Computed values

- orthorhombic Ba3OTe2 (Pnma, orthorhombic), 600 K: r²SCAN+rVV10 median free path (heat carriers) 8.3 nm, median speed (heat carriers) 1.5 km/s, median lifetime (heat carriers) 5.4 ps
- Ca2ScTaO6 (P21/c), at 600 K: r²SCAN median free path (heat carriers) 15 nm, median speed (heat carriers) 3.5 km/s, median lifetime (heat carriers) 3.4 ps
- tetragonal MgZnGeO4 (P4_122, tetragonal), 300 K: r²SCAN median free path (heat carriers) 140 nm, median speed (heat carriers) 4.2 km/s, median lifetime (heat carriers) 27 ps
- tokyoite (Ba2MnV2O8(OH)), 300 K: r²SCAN+U median free path (heat carriers) 7.1 nm, median speed (heat carriers) 2.2 km/s, median lifetime (heat carriers) 3.2 ps
- Sc2S3 (P-3m1), at 600 K: r²SCAN+rVV10 median free path (heat carriers) 16 nm, median speed (heat carriers) 3.2 km/s, median lifetime (heat carriers) 4.4 ps
- SrTb2S4 (Pnma), at 300 K: r²SCAN median free path (heat carriers) 32 nm, median speed (heat carriers) 2.2 km/s, median lifetime (heat carriers) 12 ps
- monoclinic Cu2HgSnSe2S2 (C2, monoclinic), 300 K: r²SCAN median free path (heat carriers) 74 nm, median speed (heat carriers) 1.9 km/s, median lifetime (heat carriers) 42 ps
- rhombohedral Sr3CdIrO6 (strontium cadmium iridium oxide) (R-3c, rhombohedral), 600 K: r²SCAN median free path (heat carriers) 10 nm, median speed (heat carriers) 2.5 km/s, median lifetime (heat carriers) 3.7 ps
- Fe3B7O13Cl (R3c), at 300 K: r²SCAN+U median free path (heat carriers) 110 nm, median speed (heat carriers) 4.3 km/s, median lifetime (heat carriers) 19 ps
- hexagonal La3WO6(BO3) (P6_3, hexagonal), 300 K: r²SCAN median free path (heat carriers) 6.7 nm, median speed (heat carriers) 2.4 km/s, median lifetime (heat carriers) 4.1 ps
- LiMgAsO4 (Pnma), at 300 K: r²SCAN median free path (heat carriers) 23 nm, median speed (heat carriers) 3.6 km/s, median lifetime (heat carriers) 5.4 ps
- Mg6Sn2Si (Immm), at 300 K: r²SCAN median free path (heat carriers) 55 nm, median speed (heat carriers) 2.8 km/s, median lifetime (heat carriers) 18 ps
- tetragonal MgInAlS4 (magnesium indium aluminum sulfide) (I-4, tetragonal), 600 K: r²SCAN median free path (heat carriers) 53 nm, median speed (heat carriers) 2.6 km/s, median lifetime (heat carriers) 17 ps
- rhombohedral ZnSc2GeO6 (R3, rhombohedral), 600 K: r²SCAN median free path (heat carriers) 17 nm, median speed (heat carriers) 3.5 km/s, median lifetime (heat carriers) 4.0 ps
- huntite-type GdCr3(BO3)4, 300 K: r²SCAN+U median free path (heat carriers) 17 nm, median speed (heat carriers) 3.0 km/s, median lifetime (heat carriers) 6.4 ps
- hexagonal La4VOSe6 (P6_3mc, hexagonal), 300 K: r²SCAN median free path (heat carriers) 7.2 nm, median speed (heat carriers) 1.5 km/s, median lifetime (heat carriers) 4.4 ps